A surface Hf atom (bonded to 6 O, and to P of the adsorbate; 3.3 Å below the adsorbate-free surface's top heavy atom) beside intact adsorbed PH3 on amorphous HfO₂ surface with OH at an areal density of 6.7 nm⁻² (coverage 0.84 × 10¹⁴ cm⁻²) was studied in r2SCAN on r2SCAN+rVV10 geometries (remark: one small patch, and a learned potential made the glass), where its ground-state Bader charge of Hf equals 2.59 e and its final-state Bader charge of Hf, including the core-hole charge equals 2.72 e.